ScZrCu4Ga2 (space group P-6m2) | GGA-PBEsol | electronic DOS in a window of about ±0.2 eV centered on the Fermi energy 0.416 states/eV per atom | Voigt–Reuss–Hill shear modulus 62.57 GPa | isotropic Young's modulus in the Voigt–Reuss–Hill (VRH) scheme 161.4 GPa | elastic constant C$_{11}$ 224.7 GPa | elastic constant C$_{12}$ 98.03 GPa | elastic constant C$_{13}$ 70.17 GPa
Y$_2$PdSe (space group No. 166) | r²SCAN | enthalpy of formation -1.42 eV atom⁻¹
gallium phosphide (space group No. 136), (001) facet, d$_{slab}$ = 7.7 Å | TPSS | electron affinity 3.94 eV [measured: GaP (F-43m): electron affinity = 3.7 eV]
lithium selenate (space group No. 91) | GGA-PBEsol | relative permittivity ε$_r$ (electronic contribution, averaged over directions) 3.646 | directionally averaged long-wavelength refractive index 1.910 | optical anisotropy Δn (n$_e$ − n$_o$) 0.088
Ca$_2$Au$_3$Ga$_4$Al (space group No. 21), Sn$_{Ga}$ (site 2 of 3), 1 out of 12 | GGA-PBEsol | ΔE$_{sub}$ 0.20 eV
Mo$_2$SSe$_3$ (space group No. 26), atomically thin sheet, layer count 1 | TASK (remark: doubtful) | ionization potential 5.72 eV
InGa$_5$As$_5$Sb (space group No. 6), neutral As$_{i}$, 24-site supercell, all Δμ = 0 relative to the elemental phases | r²SCAN | defect formation enthalpy ΔH$_f$ 3.19 eV
ilmenite-type zinc metagermanate (space group No. 148), Cr$_{Ge}$, 1 out of 8 | DD-r2SCANH | cell spin magnetic moment 2 μB | maximum spin magnetic moment on a single atom 2.097 μB
Ca$_2$RhAl$_3$ (space group No. 194), neutral Al$_{Rh}$, 36-site supercell, all Δμ = 0 relative to the elemental phases | GGA-PBEsol | defect formation enthalpy ΔH$_f$ 1.28 eV
Ca$_3$Zn$_8$In$_3$ (space group No. 12), Si$_{In}$ (8-fold site), 1 out of 6 | DFT-LDA (remark: doubtful: it includes the strain energy of another functional's geometry) | ΔE$_{sub}$ 0.37 eV
rhombohedral barium lanthanum ruthenium oxide (Ba₂LaRuO₆) (space group No. 148), arsenic substituting for oxygen, 1 in 18 | r²SCAN (remark: not the ground state) | ΔE$_{sub}$ 5.33 eV
Y$_2$AuZn$_5$ (space group No. 11), neutral V$_{Zn}$ (5-fold site), 32-atom host supercell | HSE | electronic DOS in a window of about ±0.4 eV centered on the Fermi energy 0.451 states/eV per atom
La$_2$PtZn$_3$Ga$_4$ (space group No. 115), neutral V$_{Ga}$ (site 2 of 3), 40-atom host supercell | HSE | electronic DOS in a window of about ±0.4 eV centered on the Fermi energy 0.390 states/eV per atom
Pb$_4$CdS$_3$Se$_2$ (space group No. 160) | SevenNet-0 (machine-learned potential) | elastic constant C$_{44}$ 26.24 GPa | ν (Hill average) 0.345 | aggregate compressional wave velocity V$_P$ 3.160 km/s | polycrystalline shear wave velocity 1.536 km/s | θ$_D$^el 171.6 K
HfSeHBr (space group No. 160), atomically thin sheet, 3L | rVV10 (remark: doubtful) | ionization potential 6.23 eV
GeS2 (space group P42/nmc), Pt substituting for Ge, 1 in 8 | r2SCAN+D3(BJ) | refractive index at 589 nm 2.745 | Im(ñ) at 589 nm 0.413 | refractive index at 193 nm 2.011
In2TeSe (space group R-3m) | WC+SOC | electronic DOS in a window of about ±0.4 eV centered on the Fermi energy 0.467 states/eV per atom
Rb$_2$KTcO$_4$ (space group No. 82), (100) facet, d$_{slab}$ = 6.3 Å | GGA-PBEsol | surface energy 0.23 J m-2
CaTiGeO$_5$ (space group No. 15), Ga$_{Ge}$, 1 out of 4 | SOGGA | calculated width of the largest electronic gap close to E$_F$ 2.679 eV | calculated energy gap between occupied and unoccupied states 0.000 eV
Y$_3$Co$_2$Ni (space group No. 123), (110) facet, d$_{slab}$ = 7.0 Å | r²SCAN | nearest-neighbor distance averaged over all atoms 2.846 Å | distance between the top and bottom atomic planes of the slab 4.822 Å | minimum nearest-neighbour distance 2.732 Å
Ga$_2$Al$_2$TeSe$_5$ (space group No. 1) | GW (G₀W₀@HSE06) | calculated energy gap 2.43 eV
CsFeF4 (space group P4/nmm), Ba substituting for Cs (site 2 of 2), 1 in 4 | WC (remark: not the ground state) | cell spin magnetic moment 19 μB | maximum spin magnetic moment on a single atom 4.019 μB
Fe$_2$Ga (space group No. 11) | GGA-PBEsol (remark: doubtful: it relaxed to a cell whose proportions differ from the given one's by over 8%) | electronic DOS in a window of about ±0.4 eV centered on the Fermi energy 0.772 states/eV per atom | near-E$_F$ spin polarization -39.51 % | maximum spin magnetic moment on a single atom 2.341 μB
TaW3S5Se3 (space group Cm), neutral Se-on-W antisite (site 2 of 3), 24-atom cell, from the pure elements | PET-OMat-S (machine-learned potential) (remark: doubtful: it includes the strain energy of another functional's geometry) | defect formation enthalpy ΔH$_f$ 4.73 eV